Simulation summary

| Formula | Space group | Case | Theory | Electron affinity [eV] |
|---|---|---|---|---|
| GaAlN2 | Pmc21 | (010) surface, 16.3 Å film | PBEsol | 3.5 |